PBEsol gives neutral v_Cr (next to 8 Cr) in V3Cr5 (space group Im-3m, cubic) (Cr-rich environment, 32 atoms per supercell) a formation energy E_f of 4.18 eV. MACE-MPA-0 (machine-learned potential) predicts that neutral V_Sb (next to 10 Zr) in Zr10MnSb5 (space group C2, monoclinic) (supercell size: 32 atoms, reference: pure elements) has a formation energy E_f of 3.76 eV.